PBEsol on r2SCAN geometries run on Ti-site Ga in amorphous TiB₂, sample mean, one value per site (remark: not checked against measurements; a learned potential made the glass; some hops differ from the host atom's; sites were chosen for an easy hop of the host's atom) finished: binding energy with an adjacent titanium vacancy, positive when binding is favorable = 0.22 eV